DFT results

monoclinic HfO2 (P21/c), vacancy of O next to interstitial H, on the O site with 3 Hf neighbours at a mean 2.08 Å, net spin 0 μB at charge +1 and 1 μB at charge 0 by HSE06 hybrid DFT (remark: one charge is never the lowest (negative U)) → transition level ε(+/0) measured from the VBM 5.29 eV, transition level ε(+/0) measured down from the CBM 0.43 eV
amorphous InGaZnO4 cooled from the melt at 3 K/ps, Zn atom (with a share of the trapped electrons; neighbours O at 2.01, 2.07 and 2.07 Å; nearest metal Ga at 2.40 Å; 1.41 Å from the defect) at an O vacancy with one H 3.6 Å away (charge -1; as H on metal; the missing O was bonded to 2 In and 1 Zn; the metals nearest to the vacant site are Zn at 1.4 Å, Ga at 1.5 Å, In at 2.4 Å, Zn at 2.9 Å and Zn at 3.5 Å) by LAK on r²SCAN geometries (remark: such values missed their lab check; a learned potential made the glass; metals trap two of the electrons, and in HSE06 such forms are almost never as stable as charge +1) → zinc-67 quadrupolar coupling C_Q -25.3 MHz, electric field gradient asymmetry parameter 0.51
stibnite Sb2S3 (Pnma), interstitial Na by DD-RSH-CAM (remark: this charge state isn't settled) → shortest Na–S bond length, q = -1 2.58 angstrom
amorphous In-Zn oxide (In:Zn = 1:3), Zn atom (bonded to 4 O; 2.85 Å from the defect) at an O vacancy holding one H (charge +1; as H on metal; the missing O was bonded to 1 In and 3 Zn; nearest metals Zn at 1.8 Å, In at 2.1 Å, Zn at 2.5 Å, Zn at 2.6 Å and Zn at 2.9 Å) by HSE06 on r²SCAN geometries (remark: such values missed their lab check; a learned potential made the glass) → zinc-67 quadrupolar coupling C_Q 30.6 MHz
one Se atom on free-standing monolayer 1H-MoS2 lacking two S atoms, one from each face and as near each other as possible by r²SCAN+rVV10 (remark: r2SCAN+rVV10 missed the one such barrier measured; bonds of the sheet break open) → energy of the membrane-crossing transition state relative to the separated atom and sheet -1.53 eV, penetration TS energy referenced to an adatom on the defect-free sheet -0.02 eV
hafnon (hafnium(IV) silicate), Co(Hf) defect, charge -1, spin 2, about C2v symmetry, nucleus: O with 1 Si at 1.63 Å, 1 Co at 2.07 Å and 1 Hf at 2.23 Å, 2.07 Å from the atom with the most spin, mean of 2 alike by HSE06 hybrid DFT → oxygen-17 hyperfine interaction tensor eigenvalue closest to zero -16.9 MHz, intermediate-magnitude principal value of the ¹⁷O hyperfine tensor -18.8 MHz, ¹⁷O A-tensor eigenvalue of largest magnitude -27.8 MHz, core-polarization contribution to the ¹⁷O isotropic hyperfine coupling constant 3.04 MHz
a 5-layer stack of BN in Ab Bc Cb Ba Ab stacking, sites lettered from the bottom, anions in capitals by rev-vdW-DF2 (remark: not checked against measurements; this method probably binds layers somewhat too strongly) → interlayer binding energy per van der Waals gap 21.22 meV/Å²
α-quartz SiO2(0001) with 9.7 geminal silanols/nm² and 2.8 added HCl/nm², one impact of a neutral 25 eV Ar atom, incident along the normal, on a line that passes 1.88 Å from Cl 2.1 Å above the top and 0.48 Å from H 0.6 Å above the top, slab at 0 K by r²SCAN molecular dynamics (remark: the total energy wasn't well conserved; one trajectory, not a mean) → final kinetic energy of the remaining atoms after 463 fs 4.51 eV, potential energy change at the end of the simulation (463 fs) 5.04 eV, final energy loss to the surrounding solid through damping after 463 fs 13.46 eV
monoclinic ZrO2 (P21/c), Ta on Zr's site next to Y on Zr's site, charge -1, spin 1/2, about C1 symmetry, nucleus: O with 1 Zr at 2.01 Å, 1 Ta at 2.03 Å and 1 Y at 2.29 Å, 2.03 Å from the atom with the most spin by HSE06 hybrid DFT → p-projected spin magnetization within the atom's PAW sphere -0.001 electrons
wurtzite ZnO(10-10) slab with 11.9 hydrogen atoms adsorbed per square nanometer of its initially bare face, 1.34 nm² cell by r²SCAN+rVV10 (remark: a rebuilt layer, which a real surface needn't reach; from a provisional projection) → initial mean ICOHP of intact O–Zn backbonds, surface O later bonded to 1 added H -2.15 eV, mean ICOHP of the intact O–Zn back bonds after modification, for surface O bonded to 1 added H -2.07 eV
triclinic Ge4Se3S (P-1, triclinic), Si(i) defect, an ordered alloy, with the pure elements as reservoirs by HSE06 hybrid DFT (remark: a lower state may be missing; not checked against measurements) → formation energy with the Fermi level at midgap 2.00 eV, thermodynamically stable charge state at EF = E_VBM + Eg/2 -2 e, energy of formation for net charge +4 with the electron chemical potential at the VBM 0.36 eV, energy of formation for net charge +2 with the electron chemical potential at the VBM 0.59 eV, energy of formation for net charge 0 with the electron chemical potential at the VBM 2.01 eV, energy of formation for net charge -2 with the electron chemical potential at the VBM 3.47 eV
AlN(10-10) slab with each top Al terminated by a single NH2 and each top N by a single H, C atom (bonded to 3 H and In; one of 3 alike) of intact adsorbed InMe3, coverage 1.08 per nm² by r²SCAN+rVV10 → length of the C–H bond 1.09 angstrom, length of the C–In bond 2.20 angstrom, vertical offset Δz from the highest non-H atom of the pre-adsorption surface 1.9 angstrom
a-Al2O3 (7.2 OH/nm²), surface Al atom (bonded to 5 O, and to N of the adsorbate; 1.8 Å below the adsorbate-free surface's top heavy atom) beside intact adsorbed W(NtBu)2(NMe2)2, coverage 0.45 per nm² by r²SCAN ΔSCF on r²SCAN+rVV10 geometries (remark: its lab check passed, but had no case like this; one small patch, and a learned potential made the glass; the surface is metastable, as it has a lower form; its calibration, in a metal, may not carry over; at best metastable, as a reacted form is lower) → Al 2p3/2 core-level binding energy (CLBE, from the surface's pre-adsorption vacuum level, aligned to one measured peak) 79.42 eV
Al(CH3)2Cl2* dissociation to Al(CH3)Cl2* + CH3* on Ni2Al3(10-11)-Al by rev-vdW-DF2 (remark: this method missed its lab check) → reaction barrier measured from the adsorbed reactant 0.38 eV
substitutional Ga on an As site near the Al2O3/GaAs(001) interface with As-terminated GaAs, 1.5 Å into the GaAs from interface 2, the lower As-terminated (001) face of GaAs against Al2O3, at a site bonded to 1 Al + 1 As + 2 Ga, Fermi level at the VBM of GaAs, against α-Ga and grey As by HSE06 hybrid DFT (remark: one site in one model; includes a wider rearrangement of the stack; a hybrid's energy for a metal is a doubtful reference; not checked against measurements) → formation energy of the 0 charge state 1.15 eV
monoclinic P21/c Hf0.25Zr0.75O2 with 3.12% cation-site Mg doping and 1.56% of O sites vacant for charge compensation, stress-free, one quasi-random Zr24Hf7MgO63 cell by r²SCAN+rVV10 (remark: not checked against measurements) → one third of the trace of the optical dielectric tensor 4.74
Ir(111) surface carrying 1.3 adsorbed oxygen atoms per nm², with no termination before adsorption, 0.76 nm² cell by r²SCAN+rVV10 (remark: from a provisional projection) → average O-Ir ICOHP for added O at an fcc hollow site bonded to 3 Ir -3.31 eV, average ICOBI-derived bond order between an added O atom in an fcc hollow and its 3 bonded Ir neighbors 0.45
cubic titanium(III) nitride (Fm-3m, cubic), (100) cleavage with Al replacing Ti atoms at the fracture plane, 2.79 Al per nm² or 1 per 4 primitive cells of the plane, neutral cell, cut between atomic planes 2.12 Å apart, with Ti and N outermost on both sides by RPBE on rescaled r²SCAN geometries (remark: not checked against measurements) → change in relaxed cleavage energy per aluminum atom (energy of segregation from the crystal to the cleaved surface, negative means embrittlement) 0.22 eV, relative shift of the relaxed separation work from the pure-crystal value 4.7 %, relaxed cleavage energy (sum over both faces) 2.14 J m-2
zinc-blende GaAs (F-43m), Mg on Ga's site next to O on As's site, charge -2, Cs symmetry by HSE06 at r²SCAN's lattice → ⟨d(O–Ga)⟩ (defect O, 2 neighbors, 64-site cell, 1 k-point) 1.908 angstrom, d(Mg–O) at the defect (64-atom host supercell, 1 k-point) 2.010 angstrom
zincblende aluminum monophosphide, Ba(Al) defect by r²SCAN with HSE06 band edges (remark: such peaks were too low in GaN; this method missed its lab check on levels) → photoluminescence peak energy for radiative recombination of a valence-band hole with the defect in charge state -1 1.13 eV
β-Si3N4(0001) (NH2: 6.0 nm⁻², NH: 6.0 nm⁻²), band of the symmetric C-H stretch of CH2 bonded to two C (one mode per cell) at the reacting site after the step N-H* + Si(nPr)(OMe)3 → N-Si(nPr)(OMe)2* + MeOH, 1.5 nm² cell by r²SCAN+rVV10 (remark: the product may have lower forms) → average length of the stretching bonds 1.096 angstrom, k∥ (Cartesian, interatomic, along the bond) 28.8 eV/Å²
H at an interstitial site in amorphous In-Al-Zn oxide (In:Al:Zn = 3:1:2 at. ratio) by HSE06 hybrid DFT (remark: a learned potential made the glass; not checked against measurements) → standard deviation over sites of the lowest single-hop barrier for proton transfer to another O, charge +1 0.32 eV
bixbyite diindium trioxide, Zn(In)-V(In) complex, on the In site with 6 O neighbours at a mean 2.18 Å and the In site with 6 O neighbours at a mean 2.19 Å, net spin 3 μB at charge +1 and 2 μB at charge 0 by HSE06 + one-dimensional multiphonon theory (remark: the same atoms are lower as another defect; the spin is unsure; the carrier changes its orbital on the way; other routes probably dominate; depends on where the coupling is taken; such values missed their lab check badly, and real capture can be far faster) → electron capture cross-section σn at 300 K via direct multiphonon emission, defect charge q = +1 before capture 5.4e-16 cm², electron capture cross-section σn at 150 K via direct multiphonon emission, defect charge q = +1 before capture 2.3e-16 cm², electron capture cross-section σn at 450 K via direct multiphonon emission, defect charge q = +1 before capture 9.6e-16 cm², electron capture coefficient Cn at 300 K by direct multiphonon capture, initial charge state +1 1.4e-08 cm³/s, Ea of the electron capture cross section around 300 K, defect initially in charge state +1 0.04 eV
bare MgO(100), etch step CF3I(g) → CF3 (on 2 Mg and 1 O) + I (on 2 Mg), with the surface's Mg-O parted (CF3I breaking its C-I bond), 1.41 nm² cell by RPBE//r²SCAN+rVV10 (remark: not checked against measurements) → adsorption energy E_ads before reaction (negative = exothermic) 0.26 eV, ΔE (separated reactants → product) -0.58 eV